First-principles data

intermetallic Co3Ir5 (C2/c, #15), (20-1) surface plane; r2SCAN meta-GGA; r²SCAN adsorption energy of H -0.60 eV; r²SCAN adsorption energy of S -2.10 eV; r²SCAN adsorption energy difference ΔE_H* − ΔE_S* 1.50 eV